Simulation summary

Compound; Space group; Case; Functional; Result; experiment
rhombohedral ordered Ga₁.₅Al₀.₅O₃; #146; -; r2SCAN; "lattice constant a 4.927 angstrom; c 13.31 angstrom"; -
orthorhombic H1 In1 O2; #31; P(O) (4-fold site), 1 out of 16; PBE; "lattice constant a 3.396 angstrom; lattice constant b 4.772 angstrom; c 5.519 angstrom; volumetric strain based on volume per atom 7.255 %"; -
rock-salt silver monochloride; -; Li(Ag), 1 out of 16; PBEsol; "lattice constant a 5.430 angstrom; average nearest-neighbor distance at the 6-coordinate dopant site 2.640 angstrom; volumetric strain based on volume per atom -0.779 %"; -
rhombohedral tetraaluminium tricarbide; -; biaxially strained by -1.5% in the (0001) plane; PBEsol; "lattice constant a 3.289 angstrom; c 25.14 angstrom"; unstrained Al4C3 (D71, R-3m): a = 3.339, c = 24.996 Å